compound	case	functional	remark	result
rutile GeO2	defect pair of an aluminum-for-germanium substitution and a vacancy on the oxygen sublattice (Al_Ge–V_O), charge 0, spin 1/2, about C2v symmetry, nucleus: O with 3 Ge at 1.88 to 1.91 Å, 3.28 Å from the atom with the most spin, mean of 4 alike	r2SCAN on HSE06 geometries	this charge is never the stable one	¹⁷O nuclear quadrupole coupling e²Qq/h 7.74 MHz; local spin population from Voronoi analysis 0.007 electrons
bixbyite-phase Y2O3 (111) surface after fluorination (3.1 × 10¹⁴ bridging F atoms/cm²)	C atom (in C5HF6O2; bonded to H and 2 C) of reacted hexafluoroacetylacetone (enol) (split into C5HF6O2 (on Y) and H (on O)), adsorption density 0.52 nm⁻²	r2SCAN on r2SCAN+rVV10 geometries	other products may be lower	Bader effective charge of carbon in the ground state 0.09 e
elementary step *BH → *B + *H on Pt(111)	-	optB88-vdW//rev-vdW-DF2	the same calculation in rev-vdW-DF2 missed its lab check	forward barrier E_a,fwd, referenced to the adsorbed reactant 0.67 eV
α-cristobalite SiO2(101) with 4.9 single silanols per nm²	reaction O-Si(SiCl3)Cl2* + H2O2 → O-Si(SiCl3)Cl(OOH)* + HCl (co-reactant's ligand exchange; following O-H* + Si2Cl6 → O-Si(SiCl3)Cl2* + HCl; the grafted Si is bonded to one O of the surface; SiCl3 = trichlorosilyl), 1.63 nm² cell	HSE06-D3(BJ)//r2SCAN+rVV10 with a CCSD(T) cluster correction	not checked against measurements	ΔE_ads of the pre-reaction complex (negative when bound) -0.61 eV; reaction energy from separated reactants to separated products -0.10 eV; reaction energy from isolated reactants to adsorbed products (before desorption) -0.43 eV; energy cost of releasing the product molecule from the surface into the gas phase 0.32 eV